Ca2TiSiO6 in P4/mmm by DFT (PBEsol) (remark: doubtful: it includes the strain energy of another functional's geometry) => ΔEf -3.05 eV per atom
Mn2SeTe in R3m, spins alternating (0001) planes by DFT (PBEsol) => largest local magnetic moment (spin contribution) 3.915 μB, total energy relative to the ferromagnetically initialized calculation -223.2 meV per Mn atom